When a neutral Sc vacancy defect (site 2 of 3) in Sc3InN4 (space group Cmmm, #65) (32-atom cell, from the pure elements) is calculated with DFT-r2SCAN, the formation energy is 9.83 eV. We ran HSE06@PBE on the (001) monoclinic zirconia surface (space group P21/c, #14) (5.2 Å film) and found that its electron affinity is 2.45 eV. Measurements on ZrO2 (phase not stated) find an electron affinity of 2.4 eV. When Sr3Ca3SnSi2 (space group P-62c) is calculated with CAM-B3LYP, the calculated band gap is 3.30 eV. We ran DFT-HSE06 on the (0001) TaRu3 surface (space group P63/mmc, #194) (6.5 Å film) (remark: doubtful: it includes the strain energy of another functional's geometry) and found that its surface energy is 2.56 J/m². We ran HISS on the (001) KTcO3 surface (space group P21/m, #11) (19.6 Å film) and found that its ionization energy is 5.52 eV. We ran AM05 on HfNi2Ga (space group Fm-3m, #225) (remark: doubtful: it includes the strain energy of another functional's geometry) and found that its formation energy is -0.59 eV per atom. We ran DFT-HSE06 on neutral antisite Au on the Pd sublattice (4-fold site) in La2Pd3AuP4 (space group P-4m2, #115) (40-atom cell, from the pure elements) (remark: doubtful: it includes the strain energy of another functional's geometry) and found that its formation energy is 1.12 eV. We ran vdW-DF3-opt2 on a (10-10) film of Sc3Pt2 (about 12 Å thick, with Ni for the outermost Pt) and found that its calculated band gap is 0.00 eV. When Rb2SiS3 (space group C2/m) is calculated with PBE0, the calculated widest gap near the Fermi level is 4.688 eV and the calculated gap between filled and empty levels is 4.688 eV. We ran SevenNet-0 (machine-learned potential) on Co3Ge4 (space group C2/m, #12) and found that its formation energy is -0.26 eV per atom. When BaSr2V2O8 (space group R3m) is calculated with DFT (LDA) (remark: doubtful: it includes the strain energy of another functional's geometry), the energy of mixing from Ba3V2O8 and Sr3V2O8 in the R-3m structure is 18.35 meV/atom. When a neutral Se vacancy defect (site 1 of 4) in Ta2MoSe4Te2 (space group P3m1, #156) (36-atom cell) is calculated with r2SCAN+rVV10 (remark: doubtful: the cells may differ in a second way, such as a distortion that only some of them made, so their differences needn't come from the stated change), the density of states within about 0.4 eV of the Fermi level is 0.403 states/eV per atom.